DFT results

| formula | space group | system | theory | remark | result | measured |
|---|---|---|---|---|---|---|
| CdI2-type magnesium iodide | - | - | r2SCAN+rVV10 | - | formation enthalpy -1.2 eV atom⁻¹ | formation enthalpy = -364 kJ/mol (trigonal) |
| H/Si₃/CH3 under 3% compressive strain at a hole density of 1.65×10¹³ cm⁻² | - | - | Quantum ESPRESSO (PBE, charged gate) | - | energy-gap Stark shift -26 meV | - |
| Sr₂GdAlO₅ | Fmmm | - | r²SCAN | - | mean atomic volume 14 Å^3/atom | - |
| Tl₃ErTeO₆ | R-3c | - | r²SCAN | - | calculated density 8.46 g/cm^3; energy relative to competing phases 170 meV/atom | - |
| Re₃B | Cmcm | - | PBEsol | - | formation enthalpy -0.2 eV atom⁻¹ | - |
| Cu with 0.42% Zr, 30 nm grains and Σ5(310) boundaries | - | - | PBE | - | host-metal activation energy in the covered boundary 1.36 eV; ΔE_seg -1.80 eV | - |
| WS2, doped with 10^20.7 cm⁻³ Nb, grown at 900 °C with anion share 1 | - | - | VASP (PBEsol with hybrid band edges) | an upper limit | compensating charge density (log10 of the value in cm⁻³) 12 | - |
| monticellite (calcium magnesium orthosilicate) | Pnma | - | r²SCAN | - | theoretical band gap 5.5 eV | - |
| (0001)-oriented Ag₁₁Sb surface | R-3m | - | r²SCAN | - | work function Φ 4.4 eV | - |
| Lu₂Pt₂Cu | P4/mbm | - | r²SCAN | - | calculated density 13.63 g/cm^3; energy relative to competing phases 142 meV/atom; cohesion energy 5.75 eV atom⁻¹; density of states at the Fermi energy 0.43 per eV per atom | - |
| MnCo₄ZnGe₂ | P4/mmm | - | r²SCAN | - | formation enthalpy -0.1 eV atom⁻¹ | - |
| LaIr2Al2 | P4/nmm | (101) surface | r²SCAN | - | work function Φ 3.3 eV | - |
| Zn₂GeSe₄ | I-42m | - | HSE06 | - | theoretical band gap 2.5 eV | - |
| CaLu₂O₄ | Cmcm | - | r²SCAN | - | calculated density 8.08 g/cm^3; energy relative to competing phases 44 meV/atom; cohesion energy 6.79 eV atom⁻¹ | CaLu2O4 (CaFe2O4 type, Pnma): density = 8.09 g/cm³ (single crystal, X-ray diffraction) |
| (010)-oriented LaNiAl₂ surface | Cmcm | - | RPBE | - | RPBE ΔE_ads(*N) -1.57 eV | - |
| Pb2PdBr6 | P21/c | - | r2SCAN+rVV10 | - | formation enthalpy -0.8 eV atom⁻¹ | - |